First-principles data

the gas-phase reaction TaCl4(OEt) → TaCl4 + OEt was studied in PBE0-D3(BJ), where its Ta-O distance to the leaving ligand in the reactant equals 1.816 Å, its total Wiberg-Mayer bond order to the leaving ligand equals 1.20, its relaxed force constant of the bond that breaks equals 472 N/m, its Bader charge on the leaving ligand in the reactant equals -0.45 e and its electronic dissociation energy to unrelaxed fragments equals 493 kJ/mol.

Within PBE0-D3(BJ), the gas-phase reaction TaCl5(OH2) → TaCl5 + H2O is found to have a Ta-O distance to the leaving ligand in the reactant of 2.296 Å, a total Wiberg-Mayer bond order to the leaving ligand of 0.29, a relaxed force constant of the bond that breaks of 80 N/m, a Bader charge on the leaving ligand in the reactant of 0.06 e and an electronic dissociation energy to unrelaxed fragments of 104 kJ/mol.